Formula & Space group & Theory & Remark & Highest optical phonon frequency at Γ [cm-1] \\
\hline
Os & P63/mmc & DFT (PBEsol) & without LO-TO splitting & 222 \\